First-principles data

| Crystal | Space group | Case | Method | Remark | Result |
|---|---|---|---|---|---|
| gaseous Ti(OiPr)2 | - | name: diisopropoxotitanium | binary-encounter-Bethe (BEB) theory on G0W0 levels//ωB97X-D3(BJ) | not checked against measurements | maximum total electron ionization cross section σ$_{max}$ 25.9 Å²; peak position of the electron-impact ionization cross section 76 eV |
| clean Ta(110) | - | C atom (bonded to 3 H and Si; one of 3 alike) of intact adsorbed SiMe3Cl, surface coverage 0.81 nm⁻² | r²SCAN ΔSCF on r²SCAN+rVV10 geometries | not checked against measurements; at best metastable, as a reacted form is lower | initial-state part of the C 1s shift (relative to C bonded to 3 H and Si in gaseous SiMe3Cl, after adding the adsorbate-free surface's work function) 1.74 eV |
| niobium mononitride | P$\bar{6}$m2 | Au diffusion via vacancies, substitutional on the Nb site, paired with V_Nb | RPBE on r²SCAN geometries | not checked against measurements; activation energies built on it missed their lab check | E$_{m}$ in the (001) plane 2.51 eV; upper bound on the migration barrier for three-dimensional diffusion 3.33 eV; energy of the highest solute–vacancy exchange transition state above the lowest-energy solute–vacancy pair 1.66 eV |
| P21/c ZrO$_{2}$ with 6.25% of the cations replaced by Ho, charge-balanced by O vacancies at 1.56% site concentration | - | cell and ions relaxed to zero stress, single Zr$_{30}$Ho$_{2}$O$_{63}$ SQS cell | r²SCAN+rVV10 | - | mean net Bader charge of Ho 2.20 e; mean net Bader charge of Zr 2.68 e; mean net Bader charge of O -1.34 e |
| tungsten mononitride | Pm$\bar{3}$m | solute Fe atoms, rich limits from the elemental reference phases or the onset of spontaneous vacancy formation, neglecting secondary compound phases | optB86b-vdW on r²SCAN geometries | not checked against measurements; this route is in doubt | activation energy for interstitial diffusion at equilibrium under W-rich conditions, referenced to the most stable site 6.61 eV; activation energy for interstitial diffusion at equilibrium under N-rich conditions, referenced to the most stable site 6.61 eV |
| hydroxyl-covered hexagonal La$_{2}$O$_{3}$(0001) bearing 10.0 OH groups per square nanometer | - | surface O atom (bonded to H and 2 La, and to Zr of the adsorbate; level with the adsorbate-free surface's top heavy atom) beside the adsorbed product of the step O-H* + O-Zr(NMe2)3* → (O)2Zr(NMe2)2* + HNMe2 (earlier: Zr(NMe2)4 binds at O-H and loses NMe2 as HNMe2), surface coverage 0.83 nm⁻² | PBEsol ΔSCF on r²SCAN+rVV10 geometries | its lab check passed, but had no case like this; one of several forms of this termination; the surface is metastable, as it has a lower form; the product may have lower forms; a little less sure, as it converged slowly | O 1s BE (vs. E$_{vac}$ of the adsorbate-free surface, one-point calibration to experiment) 534.77 eV |
| diffusion of the interstitial C along the coincidence interface of tetragonal MoSi2(110) with N-terminated TiN(111) | - | coincidence-site match of 4:9 surface cells, θ = 0.1°, TiN strain 0.9%, 0.6% | DFT-r2SCAN | this method missed its lab check; an idealized interface; some host atoms leave their sites in the lowest form | ΔE$_{seg}$ (reference: same defect in bulk MoSi$_{2}$, negative = segregation favored) -3.61 eV |
| amorphous 1:2:1 indium-gallium-zinc oxide | - | O atom (bonded to 2 Ga and 1 Zn; 3.43 Å from the defect) at an O vacancy (charge 0; the missing O was bonded to 2 Ga and 1 Zn; nearest metals Ga at 1.6 Å, Ga at 1.9 Å, Zn at 2.6 Å, Ga at 3.0 Å and Ga at 3.1 Å) | HSE06 on r²SCAN geometries | such values missed their lab check; a learned potential made the glass | ¹⁷O quadrupolar coupling constant C_Q 5.70 MHz |
| bare θ-TaN(0001), ending in Ta | - | reacted Mo(CO)6 (split into C5MoO5 (on Ta) and CO (on Ta)), surface coverage 1.12 nm⁻² | r²SCAN on r²SCAN+rVV10 geometries | the surface is metastable, as it has a lower form; other products may be lower | post-adsorption work function φ 4.96 eV |
| aqueous [GeF(H$_{2}$O)$_{2}$]⁺ ion | - | trig. pyramidal, 2S + 1 = 1 | ωB97M-V/SMD//B3LYP-D4 with 12 explicit outer waters | - | total charge on the outer waters from IAO population analysis 0.42 e |
| amorphous 3:2:1 indium-gallium-zinc oxide | - | O atom (bonded to 2 In, 1 Ga and 1 Zn; 3.60 Å from the defect) at an O vacancy holding one H (charge -1; as H on metal; the missing O was bonded to 2 In and 2 Ga; nearest metals Ga at 1.6 Å, Ga at 1.7 Å, In at 2.5 Å, In at 2.9 Å and In at 3.5 Å) | LAK on r²SCAN geometries | such values missed their lab check; a learned potential made the glass; metals trap two of the electrons, and in HSE06 such forms are almost never as stable as charge +1; includes a lasting rearrangement of the glass | ¹⁷O quadrupolar coupling constant C_Q 2.16 MHz |
| Ru(EtCp)2 adsorbed on bare GaN(10-10) | - | coverage 0.55 per nm², intact | HSE06-D3//r²SCAN+rVV10 | not checked against measurements; partly dissociated, with a bond stretched by over 18% | E$_{ads}$ (negative for stable adsorption) -2.21 eV |
| CH$_{3}$CCCCH$_{2}$* → CH$_{3}$CC* + CH$_{2}$C* step on a mixed Al/Rh-terminated RhAl(110) slab carrying 4.9 co-adsorbed AlCl per nm² | - | slab area 1.01 × 10⁻¹⁴ cm² per cell | RPBE//rev-vdW-DF2 | - | reverse activation energy relative to the separately adsorbed products 0.99 eV; transition-state energy relative to that on the clean surface, both referenced to the gas phase 1.00 eV |
| amorphous 10:1:1 indium-gallium-zinc oxide | - | O atom (bonded to 3 In and 1 Zn; 3.45 Å from the defect) at an O vacancy (charge +2; the missing O was bonded to 2 In and 1 Zn; nearest metals Zn at 1.7 Å, In at 2.5 Å, In at 2.6 Å, In at 3.4 Å and In at 3.5 Å) | HSE06 on r²SCAN geometries | such values missed their lab check; a learned potential made the glass | ¹⁷O quadrupolar coupling constant C_Q 1.94 MHz |
| rhombohedral perovskite LAO | - | Ti substituting for Al, lowest-energy configuration for each charge state | DFT-HSE06 | rough, as the host's stress is far from linear; the supercell may bias an open shell's anisotropy; not checked against measurements | formation energy relative to the unstrained crystal at -1.5% hydrostatic volume strain, defect charge 0 169 meV; formation energy relative to the unstrained crystal at +1.5% hydrostatic volume strain, defect charge 0 -162 meV; change in defect formation energy at +2% biaxial strain in the (001) plane for charge state 0 -446 meV; strain-induced shift in formation energy for the lowest-energy defect orientation, uniaxial stress along [100], -1% strain, q = 0 26 meV; strain-induced shift in formation energy for the lowest-energy defect orientation, uniaxial stress along [100], +1% strain, q = 0 -48 meV |
| O diffusion along the Σ13 (320)[001] symmetric tilt grain boundary in fcc Cu | - | - | DFT-r2SCAN | this method missed its lab check | sum of migration energy along [001] and any defect formation energy 0.54 eV; sum of migration energy along [2$\bar{3}$0] and any defect formation energy 1.45 eV; activation energy in the easiest direction minus the bulk value -0.06 eV; minimum Q$_{gb}$ plus segregation energy, relative to lattice diffusion -1.19 eV |
| short-circuited Ru(0001)/Hf$_{0.5}$Zr$_{0.5}$O$_{2}$(111)/Ru(0001) capacitor with a polar Pca2_1 film | - | 6 cation planes thick, ordered alloy, hcp Ru strained to fit the film, abrupt single-domain model, polarization counted from cubic fluorite, with In in place of all the outermost cations and 1/2 O removed for each outermost cation at its top interface, polarized toward the top interface | r²SCAN+rVV10 | not checked against measurements | out-of-plane polarisation at the film centre normalised to the bulk value 136 % |
| regular Si-Si bond with added H and F near the interface of SiO2 on Si(001) (model 3) | - | Si side of interface 1, d = 1.6 Å | TASK | one site in one model; one charge is only metastable; the passivant doesn't stay bonded at the defect; the defect moves or rebonds away from this site; its depth differs with its charge; the same calculation in HSE06 missed its lab check | defect level (+2/+1) above E$_{V}$ of silicon -1.30 eV |
| V_O + H near the interface of a-ZrO$_{2}$ on a-Al$_{2}$O$_{3}$ | - | within non-crystalline Al$_{2}$O$_{3}$, 5.2 Å from interface no. 1 | TASK | one site in one model; the passivant doesn't stay bonded at the defect; a nearby site is lower; a lower state of another sort isn't counted; includes a wider rearrangement of the stack; its depth differs with its charge; the same calculation in HSE06 missed its lab check | thermodynamic transition level ε(+3/+1) relative to the valence band maximum of amorphous ZrO$_{2}$ 1.95 eV |
| clean Rh(111) | - | band of the C-C stretch of CH bonded to two C and Co (mixed with the bend of CH bonded to two C and Co; the higher in wavenumber of 2 such; 2 modes per cell) at the reacting site after the step CoCp(CO)2 → Co(C5H5)(CO)* + CO*, computational cell 1.0 nm² in area | rev-vdW-DF2 | such values missed their lab check in r2SCAN+rVV10; the product may have lower forms | harmonic vibrational frequency (intensity-weighted average) 1336 1/cm |
| oxidative attack of H$_{2}$O$_{2}$ on the Si–Si bond of Si(OH)$_{3}$–SiH$_{2}$OH (a cluster representing silicon) in water | - | 1 M etchant, +3 explicit H2O, multi-step oxidation | ωB97M-V/C-PCM//B3LYP-D4 | this method missed its lab check | Gibbs energy change ΔG for forming the prereaction complex from the separated reactants at 25 °C 14.6 kJ/mol; ΔG$_{TS1}$ vs. isolated reactants (Si–O bond making plus 2 H transfers, T = 25 °C) 78.1 kJ/mol; ΔG(INT1, adduct) at 25 °C relative to separated reactants 70.4 kJ/mol; Gibbs energy ΔG of the 2nd intermediate (addition complex) relative to the infinitely separated reactants at 25 °C 50.6 kJ/mol; Gibbs energy of the third transition state relative to the separated reactants (Si-O forms, Si-Si breaks, O-O breaks and 2 H transfers, 25 °C) 95.9 kJ/mol; free energy of the product complex with respect to the isolated reactants at 25 °C -579.3 kJ/mol |
| otherwise Cl-terminated Ge(001)-(2×1) | - | reaction SnCl2(g) → SnCl2* (addition to dangling bonds; the Sn atom bridges the two sites) at the two atoms of one dimer (bare Ge and bare Ge), slab model with a 2.56 nm² lateral cell | r²SCAN+rVV10 | one of the step's bonds has already formed | ZPE contribution to the adsorption energy of the precursor state before reaction 0.03 eV |
| Ge adatom on adsorbate-free, siloxane-terminated α-quartz SiO$_{2}$(0001), single-adatom limit | - | - | transition-state theory on HSE06//r²SCAN+rVV10 with r²SCAN+rVV10's prefactor | the same calculation in r2SCAN+rVV10 missed its lab check on barriers; the prefactor is assumed, and may be tenfold off | adatom hop rate per path along the second-easiest diffusion direction at 25 °C 2.6e+10 s⁻¹; adatom hop rate per path along the second-easiest diffusion direction at 100 °C 6.6e+10 s⁻¹ |
| clean NiAl(110) | - | ordered monolayer of the phosphonic acid C11H26NO3P (R-PO(OH)2 → RPO3H* + ½ H2, R = 11-aminoundecyl), 1-molecule cell, 4.33 molecules/nm² | optB88-vdW on rev-vdW-DF2 geometries | this kind of calculation missed its lab check; such changes were mostly too negative; noisy by about 0.05 eV | ΔΦ -2.85 eV |
| ScAl | Pm-3m | Pt migration by the vacancy mechanism, on Al's site, paired with a vacancy of Al, rich limits set by the pure elements or spontaneous vacancies, ignoring other compounds | DFT-r2SCAN | this method missed its lab check; the whole cell distorts, so it may depend on the cell's size; an upper bound; diffusion in real samples may be far faster | activation energy of diffusion with equilibrium vacancies, Sc-rich 2.91 eV; activation energy of diffusion with equilibrium vacancies, Al-rich 3.90 eV |
| amorphous In-Zn oxide (In:Zn = 5:1) | - | In atom (with a share of the trapped electrons; neighbours O at 2.11, 2.17, 2.24, 2.26 and 2.34 Å; nearest metal In at 2.91 Å; 2.42 Å from the defect) at an O vacancy holding one H (charge -1; as H on metal; the missing O was bonded to 4 In; nearest metals In at 2.0 Å, In at 2.2 Å, In at 2.3 Å, In at 2.4 Å and Zn at 3.3 Å) | DFT-r2SCAN | such values missed their lab check, which had only other elements; a learned potential made the glass; it may ionize in a larger cell; metals trap two of the electrons, and in HSE06 such forms are almost never as stable as charge +1 | quadrupole coupling constant C_Q of ¹¹⁵In 191 MHz; EFG tensor asymmetry 0.50 |
| Al$_{3}$GaP$_{4}$ | P$\bar{4}$3m | As substituting for Ga, atomically ordered alloy | DFT-HSE06 | - | (2+/+) charge transition level above the VBM 0.89 eV; (2+/+) charge transition level below the CBM 1.41 eV; (+/0) charge transition level above the VBM 1.33 eV; (+/0) charge transition level below the CBM 0.97 eV |
| O vacancy near the amorphous La$_{2}$O$_{3}$/amorphous HfO$_{2}$ interface | - | z = 4.1 Å into a-HfO$_{2}$ (z = 0 at interface 2), bonding neighbors: 3 Hf | HISS | one site in one model; the glass itself may hold the carrier; the same calculation in HSE06 missed its lab check | thermodynamic transition level ε(0/-2) relative to the valence band maximum of amorphous La$_{2}$O$_{3}$ 4.80 eV |
| Si-C bond cleavage of the SiF$_{3}$-CF$_{3}$ cluster by the HF$_{2}$⁻ anion in aqueous solution (pristine or plasma-exposed low-k film model) | - | 1 M etchant, 3 more waters treated explicitly, associative channel, distinct from the lowest-lying path found | PBE0-D3(BJ)/SMD//B3LYP-D4 | this method missed its lab check; rough, as a constrained structure stands in for a saddle | Gibbs energy of activation at 25 °C taken as the largest increase from the reactants or any preceding minimum 121.1 kJ/mol |
| clean Ir(111) | - | band of the C-C stretch of CH bonded to two C and Ir (mixed with the bend of CH bonded to two C and Ir; the highest in wavenumber of 3 such; one mode per cell) at the reacting site after the step RuCp2 → Ru(C5H5)* + C5H5*, computational cell 1.0 nm² in area | DFT-PBEsol | not checked against measurements; the product may have lower forms | IR band intensity per simulation cell (electric field along the surface normal) 0.2 km/mol |
| clean Au(111) | - | Mo atom (in Cl4Mo; bonded to 4 Cl, and to 2 Au of the surface) of the adsorbed product of the step MoCl5 → MoCl4* + Cl*, surface coverage 0.86 nm⁻² | r²SCAN ΔSCF on r²SCAN+rVV10 geometries | not checked against measurements; the real surface's full reconstruction is left out; the product may have lower forms; about the mean of a spin-split line; less sure for a transition metal in a compound | vacuum-referenced Mo 3d5/2 binding-energy shift from Mo bonded to 6 C in gas-phase molybdenum hexacarbonyl (using the adsorbate-free surface's work function) -1.22 eV; initial-state part of the Mo 3d5/2 shift (relative to Mo bonded to 6 C in gaseous hexacarbonylmolybdenum, after adding the adsorbate-free surface's work function) 1.64 eV; final-state (screening) part of the Mo 3d5/2 shift (relative to Mo bonded to 6 C in gaseous hexacarbonylmolybdenum, after adding the adsorbate-free surface's work function) -2.86 eV |
| surface-bound Al(CH$_{2}$CHCH$_{2}$)Cl$_{2}$ on aluminum-terminated Ni$_{2}$Al$_{3}$(10$\bar{1}$1) | - | - | rev-vdW-DF2 | - | shortest bond from adsorbate Al to surface Al 2.52 Å; minimum adsorbate–surface C–Al distance 2.03 Å; minimum adsorbate–surface Cl–Al distance 2.39 Å; d$_{max}$(C-C) within the adsorbate 1.55 Å; intramolecular Al–C bond length of the adsorbed species 1.99 Å; length of the longest Al-Cl bond within the adsorbed species 2.38 Å |